DFT results

gaseous Co(CO)3
functional: PBE0-D3(BJ)
R(Co-C), central atom-ligand: 1.806 Å
q(Co) of the central atom, IAO: 0.63 e
net atomic charge of the central cobalt atom by Bader partitioning: 0.65 e

product complex (PC) for Co(CH2CHCH2)(CO)3 + HCOOH → Co(HCOO)(CO)3 + CH3CHCH2 (protolysis, gas phase), spin multiplicity 1
functional: ωB97X-D3(BJ)
Co–C distance (bond broken in the reaction): 2.10 Å
Mayer bond order (MBO) of the Co–C bond cleaved during the reaction: 1.16
H–O distance (bond broken in the reaction): 4.43 Å
Mayer bond order (MBO) of the H–O bond cleaved during the reaction: 0.00
Co-O bond distance (bond that forms during the reaction): 1.93 Å
MBO(Co–O) for the bond formed during the reaction: 0.66

gas-phase silylation CoCp2 + SiH4 → Co(SiH3)Cp + CpH
functional: ωB97X-D3(BJ)
d(Co-C) for the reacting bond of reactant 1: 2.08 Å
Co-C Mayer BO (reacting bond, reactant 1): 2.18
Hirshfeld partial charge on the Co atom of the first reactant: 0.12 e
length of the reacting H–Si bond in the second reactant: 1.48 Å
Mayer bond index for the H-Si bond that reacts in the second reactant: 0.96

the transition state of the gas-phase reaction CoCp2 + Si(OH)4 → Co(OSi(OH)3)Cp + CpH, quartet path; second reactant: a molecular model of a silanol, in a model with no Si-H; surface modeled: silica
functional: ωB97X-D3(BJ)
Co-C distance (breaking bond): 2.38 Å
Mayer bond index of the breaking Co···C bond: 0.77
H-O distance (breaking bond): 1.28 Å
Mayer bond index of the breaking H···O bond: 0.32
Co-O distance (forming bond): 1.95 Å
Co–O Mayer bond order (forming bond): 0.46

gaseous Co(CO)(NO)(OH2)⁺, doublet, cation of: aqua(carbonyl)(nitrosyl)cobalt
functional: ωB97X-D3(BJ)
r(Co-C): 1.944 Å
r(Co-N): 1.757 Å
centre-to-ligand Co–O distance: 2.042 Å
C–Co–N angle: 123 deg
C–Co–O angle: 102 deg
N–Co–O angle: 135 deg

product-side complex on the gas-phase ligand-exchange pathway from Co(CH2CHCH2)(CO)3 + Si2H6 to CoH(CO)3 + CH2CHCH2SiH2SiH3, spin multiplicity 1
functional: ωB97X-D3(BJ)
Co–C distance (bond broken in the reaction): 2.07 Å
Mayer bond order (MBO) of the Co–C bond cleaved during the reaction: 1.18
Si–H distance (bond broken in the reaction): 2.76 Å
Mayer bond order (MBO) of the Si–H bond cleaved during the reaction: 0.00
Co-H bond distance (bond that forms during the reaction): 1.46 Å
MBO(Co–H) for the bond formed during the reaction: 0.72

the transition state of the gas-phase reaction CoCp2 + Si(NH2)4 → Co(NHSi(NH2)3)Cp + CpH, quartet path; second reactant: a molecular model of an amino group; surface modeled: silicon nitride
functional: ωB97X-D3(BJ)
remark: another of the model's groups binds in the highest saddle, which may lie too low
Co-C distance (breaking bond): 2.62 Å
Mayer bond index of the breaking Co···C bond: 0.44
H-N distance (breaking bond): 1.48 Å
Mayer bond index of the breaking H···N bond: 0.25
Co-N distance (forming bond): 2.06 Å
Co–N Mayer bond order (forming bond): 0.50

reactant complex of the gas-phase ligand exchange CoCp(CO)2 + AlH3 → CoH(CO)2 + AlH2Cp, spin multiplicity 1
functional: ωB97X-D3(BJ)
Co–C distance (bond broken in the reaction): 2.05 Å
Mayer bond order (MBO) of the Co–C bond cleaved during the reaction: 2.34
Al–H distance (bond broken in the reaction): 1.60 Å
Mayer bond order (MBO) of the Al–H bond cleaved during the reaction: 0.92
Co-H bond distance (bond that forms during the reaction): 3.30 Å
MBO(Co–H) for the bond formed during the reaction: 0.03